Computed values

adsorbate-free Si(100) with buckled Si-Si dimers in a p(2×2) arrangement, C atom (in C4H10N; bonded to 2 H, N and C; one of 2 alike) of reacted SiH2(NEt2)2 (split into C4H12NSi (on Si) and C4H10N (on Si)), coverage = 0.42/nm2
functional: r²SCAN on r²SCAN+rVV10 geometries
remark: other products may be lower
initial-state Bader charge of C (no core hole): 0.42 e
QTAIM charge of C in the presence of the core hole, including the hole's charge: -0.75 e
increase in the adsorbate's Bader electron population with the core hole (an overestimate of the charge transfer): 0.27
CLS_max − CLS_min for C 1s over like atoms (initial state): 0.16 eV

clean In2O3(111) (bixbyite, space group Ia-3), C atom (bonded to 3 F and C; one of 2 alike) of intact adsorbed hexafluoroacetylacetone (enol), coverage = 0.56/nm2
functional: r²SCAN on r²SCAN+rVV10 geometries
initial-state Bader charge of C (no core hole): 1.89 e
QTAIM charge of C in the presence of the core hole, including the hole's charge: 0.91 e
increase in the adsorbate's Bader electron population with the core hole (an overestimate of the charge transfer): 0.21
CLS_max − CLS_min for C 1s over like atoms (initial state): 0.30 eV

adsorbate-free Ge(100) with buckled Ge-Ge dimers in a p(2×2) arrangement, C atom (in C2H6N; bonded to 3 H and N; one of 2 alike) of the adsorbed product of the step Ti(NMe2)4 → Ti(NMe2)3* + NMe2*, coverage = 0.78/nm2
functional: r²SCAN on r²SCAN+rVV10 geometries
remark: the product may have lower forms
initial-state Bader charge of C (no core hole): 0.38 e
QTAIM charge of C in the presence of the core hole, including the hole's charge: -0.76 e
increase in the adsorbate's Bader electron population with the core hole (an overestimate of the charge transfer): 0.17
CLS_max − CLS_min for C 1s over like atoms (initial state): 0.12 eV

an extra C atom in amorphous W64B20N16, in one cell, at the highest saddle of the easiest endless path, with nearby atoms B 1.68, W 2.02, W 2.08, W 2.22, W 2.35 Å away
functional: r2SCAN
remark: a learned potential made the glass
AIM charge of C: -1.41 e
approximate partial atomic volume of carbon: 6.8 Å^3
maximum host-atom displacement (W atom): 0.66 Å

GaN(10-10), with one NH2 on each top Ga and one H on each top N, C atom (in C2H3O2, which has no bond to the surface; bonded to 2 O and C) of reacted acetic acid (split into C2H3O2 (with no bond to the surface) and H (on N)), coverage 1.01 per nm²
functional: r²SCAN on r²SCAN+rVV10 geometries
remark: other products may be lower
initial-state Bader charge of C (no core hole): 1.68 e
QTAIM charge of C in the presence of the core hole, including the hole's charge: 0.46 e
increase in the adsorbate's Bader electron population with the core hole (an overestimate of the charge transfer): 0.15

pristine surface of amorphous Al2O3, C atom (bonded to H and 2 C; one of 5 alike) of intact adsorbed aniline, coverage = 0.90/nm2
functional: r²SCAN on r²SCAN+rVV10 geometries
remark: one small patch, and a learned potential made the glass
initial-state Bader charge of C (no core hole): 0.00 e
QTAIM charge of C in the presence of the core hole, including the hole's charge: -1.24 e
increase in the adsorbate's Bader electron population with the core hole (an overestimate of the charge transfer): 0.09
CLS_max − CLS_min for C 1s over like atoms (initial state): 0.21 eV

amorphous Si3N4 with 4.3 F and 4.3 NH per nm², C atom (bonded to 3 H and N; one of 2 alike) of intact adsorbed HNMe2, coverage 0.86 per nm²
functional: r²SCAN on r²SCAN+rVV10 geometries
remark: one small patch, and a learned potential made the glass; the surface is metastable, as it has a lower form
initial-state Bader charge of C (no core hole): 0.30 e
QTAIM charge of C in the presence of the core hole, including the hole's charge: -0.79 e
increase in the adsorbate's Bader electron population with the core hole (an overestimate of the charge transfer): 0.13

4H-SiC in P63mc, Ti on Si's site next to interstitial F, 4H polytype, charge -1, on the Si site with 4 C at 1.89 to 1.90 Å
functional: r2SCAN
avg. Bader charge (3 C sites, 2.0 Å from defect center): -2.48 e
avg. Bader charge (2 Si sites, 2.4 Å from defect center): 2.76 e
avg. Bader charge (2 Si sites, 2.7 Å from defect center): 2.71 e
avg. Bader charge (3 C sites, 2.9 Å from defect center): -2.67 e
Bader charge of one C atom 3.0 Å from the defect center: -2.60 e
Bader charge of one Si atom 3.5 Å from the defect center: 2.71 e

clean monoclinic HfO2(-111) slab, C atom (in C11H10Co2O5; bonded to 2 C and 2 Co) of the adsorbed product of the step CCTBA → CO* + C11H10Co2O5* (CCTBA dissociates at its Co-C bond), coverage = 0.76/nm2
functional: r²SCAN on r²SCAN+rVV10 geometries
remark: the product may have lower forms
initial-state Bader charge of C (no core hole): -0.20 e
QTAIM charge of C in the presence of the core hole, including the hole's charge: -1.17 e
increase in the adsorbate's Bader electron population with the core hole (an overestimate of the charge transfer): 0.18

(111) face of TiN with a full O adlayer, one-third H-capped, occupying the positions of the missing next N layer, C atom (in C11H24HfN3, which has no bond to the surface; bonded to 3 H and N; one of 6 alike) of reacted HfCp(NMe2)3 (turned into C11H24HfN3 (with H from the slab, with no bond to the surface)), coverage = 0.62/nm2
functional: r²SCAN on r²SCAN+rVV10 geometries
remark: an idealized termination; other products may be lower; the hole is probably overscreened in this small cell; a charge-transfer final state, so the main line may lie higher
QTAIM charge of C in the presence of the core hole, including the hole's charge: -0.81 e
increase in the adsorbate's Bader electron population with the core hole (an overestimate of the charge transfer): 0.57

Ru(0001), with a full layer of H in fcc hollows, C atom (in C16H41HfN4, which has no bond to the surface; bonded to 2 H, N and C; C-N 1.50 Å, C-C 1.52 Å; one of 3 alike) of reacted Hf(NEt2)4 (turned into C16H41HfN4 (with H from the slab, with no bond to the surface)), coverage 0.63 per nm²
functional: r²SCAN on r²SCAN+rVV10 geometries
remark: other products may be lower
initial-state Bader charge of C (no core hole): 0.27 e

bare W(110), C atom (in C12H30MoN4; bonded to 3 H and C; one of 6 alike) of reacted Mo(NtBu)2(NMe2)2 (split into C10H24MoN3 (on W) and C2H6N (on W)), coverage 0.67 per nm²
functional: r²SCAN on r²SCAN+rVV10 geometries
remark: other products may be lower
initial-state Bader charge of C (no core hole): -0.04 e
QTAIM charge of C in the presence of the core hole, including the hole's charge: -1.11 e
increase in the adsorbate's Bader electron population with the core hole (an overestimate of the charge transfer): 0.56
CLS_max − CLS_min for C 1s over like atoms (initial state): 0.32 eV